Calculated properties

revTPSS predicts that AlCTa2 MAX phase (space group P6_3/mmc, no. 194) has an elastic tensor component C33 of 347 GPa, an elastic tensor component C44 of 164 GPa and an elastic tensor component C66 of 118 GPa.

r2SCAN predicts that hafnium germanate (HfGeO4) (space group I4_1/a, no. 88) has an energy required to separate the solid into free neutral atoms of 6.43 eV per atom.

r2SCANh gives SrCd2Sb2 (space group P-3m1) (on the r2SCAN+rVV10 structure) a calculated bandgap of 0.8 eV.

rVV10 gives mullite-type BiMn2O5 (remark: in its own antiferromagnetic order) a net spin moment of 0.0 Bohr magnetons per atom.